DFT results

At the RPBE on rescaled r2SCAN geometries level, Nᵢ in niobium trialuminide (NbAl₃) in I4/mmm, #139 (in equilibrium with NH₃ and H₂ at 1 bar each, compound phases excluded) (remark: not checked against measurements) shows a log₁₀ solubility of N (N/host atomic ratio) at 100 °C of -20.8, a log₁₀ solubility of N (N/host atomic ratio) at 400 °C of -11.1 and a log₁₀ solubility of N (N/host atomic ratio) at 800 °C of -6.4.